1. B31 NiSi, +1.2% (001) biaxial strain: GGA-PBEsol largest Ni–ligand distance in the first coordination shell 2.663 Å, strain component in the direction normal to (001) -1.247 %
2. NiCu (C2/m, No. 12), +1.2% [010] uniaxial strain: LDA largest Ni–ligand distance in the first coordination shell 2.483 Å, mean lateral strain ε$_{lat}$ -0.400 %
3. Pt3NiGe2Si2 (Pm), +2.4% uniaxial strain along [010]: GGA-PBE largest Ni–ligand distance in the first coordination shell 3.004 Å, mean lateral strain ε$_{lat}$ -0.828 %
4. Ni8GeSi7 (Pm), +3% biaxial strain in the (100) plane: r²SCAN largest Ni–ligand distance in the first coordination shell 2.917 Å, strain component in the direction normal to (100) -3.120 %
5. NaNiSe$_2$ (C2/c, No. 15), +1% (001) biaxial strain: GGA-PBEsol largest Ni–ligand distance in the first coordination shell 2.321 Å, strain component in the direction normal to (001) -0.900 %
6. Hf2Ni3Si4 (Cmce): r²SCAN largest Ni–ligand distance in the first coordination shell 2.800 Å
7. NiCuAl$_2$ (Imm2, No. 44), +1% [001] uniaxial strain: GGA-PBEsol largest Ni–ligand distance in the first coordination shell 2.816 Å
8. Ni$_3$Te$_2$ (P2$_1$/m, No. 11), -0.5% (001) biaxial strain: GGA-PBEsol largest Ni–ligand distance in the first coordination shell 2.691 Å, strain component in the direction normal to (001) 0.423 %
9. MnFe$_4$Pt$_2$Ni$_3$ (Pm, No. 6), +0.5% [010] uniaxial strain: GGA-PBE largest Ni–ligand distance in the first coordination shell 2.695 Å, mean lateral strain ε$_{lat}$ -0.136 %
10. Ni$_4$GeSi$_3$ (Pm, No. 6), +1% (001) biaxial strain: GGA-PBE largest Ni–ligand distance in the first coordination shell 2.844 Å, strain component in the direction normal to (001) -0.905 %
11. ZnFeNiO4 (Imma): GGA-PBE largest Ni–ligand distance in the first coordination shell 2.094 Å
12. Co3Ni2Cu3Al8 (Pmm2): GGA-PBEsol largest Ni–ligand distance in the first coordination shell 2.962 Å
13. MgY$_2$NiAg (Cmmm, No. 65): GGA-PBEsol largest Ni–ligand distance in the first coordination shell 3.113 Å
14. Ru3Ni (Pmmm), +1% biaxial strain in the (001) plane: GGA-PBEsol largest Ni–ligand distance in the first coordination shell 2.668 Å, strain component in the direction normal to (001) -0.610 %
15. Ni$_3$Sn$_2$Sb$_2$ (Cm, No. 8), -2.4% (001) biaxial strain: GGA-PBEsol largest Ni–ligand distance in the first coordination shell 2.812 Å, strain component in the direction normal to (001) 2.563 %
16. Fe$_2$PtNi (Cmmm, No. 65), -2% [001] uniaxial strain: GGA-PBE largest Ni–ligand distance in the first coordination shell 2.623 Å, mean lateral strain ε$_{lat}$ 0.471 %
17. Fe$_3$Co$_3$Pd$_2$Ni$_4$ (Cm, No. 8), +1.2% [100] uniaxial strain: GGA-PBEsol largest Ni–ligand distance in the first coordination shell 2.630 Å, mean lateral strain ε$_{lat}$ -0.376 %
18. Ni$_3$Ag$_3$Sn$_2$ (Pm, No. 6), -0.8% [100] uniaxial strain: GGA-PBEsol largest Ni–ligand distance in the first coordination shell 2.959 Å, mean lateral strain ε$_{lat}$ 0.271 %
19. PtNi3Si4 (Cmc21), +0.8% uniaxial strain along [010]: GGA-PBE largest Ni–ligand distance in the first coordination shell 2.811 Å, mean lateral strain ε$_{lat}$ -0.247 %
20. CoPdNi$_2$ (Pmm2, No. 25): GGA-PBEsol largest Ni–ligand distance in the first coordination shell 2.653 Å
21. ZrNiSi2 (Pmn21), -3% uniaxial strain along [001]: GGA-PBE largest Ni–ligand distance in the first coordination shell 2.568 Å, mean lateral strain ε$_{lat}$ 0.822 %
22. CoNi$_3$Si$_8$ (Cmmm, No. 65), -0.8% [010] uniaxial strain: GGA-PBEsol largest Ni–ligand distance in the first coordination shell 2.338 Å, mean lateral strain ε$_{lat}$ 0.314 %
23. PdNi$_7$ (Pmmm, No. 47), +1.5% (001) biaxial strain: GGA-PBE largest Ni–ligand distance in the first coordination shell 2.791 Å, strain component in the direction normal to (001) -1.185 %
24. Co$_2$Ni$_5$ (Immm, No. 71), +1% [100] uniaxial strain: GGA-PBEsol largest Ni–ligand distance in the first coordination shell 2.465 Å, mean lateral strain ε$_{lat}$ -0.291 %
25. CoNiB (Fmmm, No. 69), -2.4% (100) biaxial strain: GGA-PBEsol largest Ni–ligand distance in the first coordination shell 2.667 Å, strain component in the direction normal to (100) 2.209 %
26. Ni$_2$GeSi (P2$_1$/m, No. 11), +2% (001) biaxial strain: GGA-PBEsol largest Ni–ligand distance in the first coordination shell 2.820 Å, strain component in the direction normal to (001) -2.183 %
27. RuNiSi$_2$ (P2$_1$, No. 4), +1% [010] uniaxial strain: r²SCAN largest Ni–ligand distance in the first coordination shell 2.883 Å, mean lateral strain ε$_{lat}$ -0.340 %
28. PtNiSi2 (Pmc21): GGA-PBE largest Ni–ligand distance in the first coordination shell 2.824 Å
29. Pt$_7$NiGe$_2$Si$_6$ (Pm, No. 6), +0.8% [100] uniaxial strain: LDA largest Ni–ligand distance in the first coordination shell 2.861 Å, mean lateral strain ε$_{lat}$ -0.267 %
30. PtNiGe$_2$ (P2$_1$/c, No. 14), -3.6% [001] uniaxial strain: GGA-PBEsol largest Ni–ligand distance in the first coordination shell 2.925 Å, mean lateral strain ε$_{lat}$ 1.503 %
31. Ru$_6$PdNiSi$_4$ (Pm, No. 6), -1.5% (001) biaxial strain: GGA-PBE largest Ni–ligand distance in the first coordination shell 2.865 Å, strain component in the direction normal to (001) 1.708 %
32. PdNiSi$_2$ (Pmn2$_1$, No. 31), -2% (100) biaxial strain: GGA-PBE largest Ni–ligand distance in the first coordination shell 2.802 Å, strain component in the direction normal to (100) 2.700 %